Computed values

Calculations on La₅Ga (#65) with r²SCAN+D3(BJ)-ATM yield a volume of 31.4 Å³ per atom.